formula  symmetry  system  theory  remark  lowest mode-I Griffith critical stress intensity K$_G$ among all crack-front directions [MPa m^0.5]  mode I critical stress intensity factor from the Griffith criterion, maximized over crack-front directions [MPa m^0.5]
Ge  Fd-3m  cleavage on the (100) plane  r²SCAN  this method missed its lab check; leaves out plastic flow and lattice trapping  0.52  0.53